Calculated properties

SnGeN2 (space group Ima2), -1% biaxial strain in the (001) plane by PET-OMAD-S+D3(BJ) (machine-learned potential) -> volume per atom 13.3 A^3/atom